DFT results

Mo-for-Ti substitution at the C49-TiSi2(010)//Si(001) interface, 0.84×10¹⁴/cm²; r2SCAN meta-GGA (remark: an idealized interface; this method failed its lab check); Schottky barrier height change for electrons relative to the clean interface: -0.01 eV
S in place of P at the interface of Au(001) on InP(001), 1.43×10¹⁴ per cm²; HSE06 hybrid DFT (remark: a lone dopant may differ; an idealized interface; the same calculation in r2SCAN failed its lab check on Si and Ge); Schottky barrier height change for electrons relative to the clean interface: -0.33 eV